DFT results

TiRh2Al5 (space group P2/m); hybrid DFT (HSE06); minimum optical phonon frequency ω_min at the Γ point (imaginary modes negative): 54.73 cm-1
NaInHfF6 (space group P312, #149), (10-10) in-plane biaxial strain of +3%; GLLB-SC (remark: doubtful); electron effective mass: 1.29 m₀
CSe2 (space group Cmce, #64), at p = 0.5 GPa; HSE06+D3; calculated minimum direct energy gap: 2.934 eV
C18H4I4N4S4 (space group P-1, #2), at p = 2 GPa; r2SCAN+rVV10; m_h* (harmonic average over directions): 2.008 m₀